Calculated properties

I-gold monobromide, +2.4% shear deformation between [001] and [100] by PBE+D3(BJ) => average electron effective mass 0.19 m_0
GaAl3O6 (R3), +0.8% biaxial strain in the (0001) plane by GGA-PBE => average electron effective mass 0.36 m_0
TiSi2C3 (P3m1), +3% uniaxial strain along [0001], other dimensions held by GGA-PBE (remark: doubtful: the k-points may have missed a band edge, or a crossing of bands) => average electron effective mass 1.14 m_0
α-aluminium fluoride by revPBE => average electron effective mass 0.55 m_0